bare rutile TiO2(110), surface Ti atom (bonded to 5 O, and to N of the adsorbate; 1.1 Å below the adsorbate-free surface's top heavy atom) beside the adsorbed product of the step Hf(NMe2)4 → Hf(NMe2)3* + NMe2*, coverage 0.87 per nm² by r2SCAN+rVV10 (remark: the product may have lower forms) → Ti-O bond length (min) 1.91 Å, largest bonded Ti–O distance 2.08 Å, distance from surface Ti to the bonded N atom of the adsorbate 2.12 Å
TiN(111), with a full layer of O in the places of the next N, and H on one O in three, surface Ti atom (bonded to 3 O, and to N of the adsorbate; 0.6 Å above the adsorbate-free surface's top heavy atom) beside adsorbed atomic N, coverage 1.08 per nm² by r2SCAN+rVV10 (remark: an idealized termination; a bond of the surface opens) → Ti-O bond length (min) 1.82 Å, largest bonded Ti–O distance 1.87 Å, distance from surface Ti to the bonded N atom of the adsorbate 1.85 Å
amorphous SiO2 with 4.1 OH per nm², Ti atom (bonded to 4 O, and to O of the surface) of intact adsorbed Ti(OMe)4, coverage 0.69 per nm² by r2SCAN+rVV10 (remark: one small patch, and a learned potential made the glass; the surface is metastable, as it has a lower form) → Ti-O bond length (min) 1.78 Å, largest bonded Ti–O distance 2.12 Å, length of the Ti-O bond to the substrate 2.02 Å, height h above the top non-H atom of the adsorbate-free slab 1.1 Å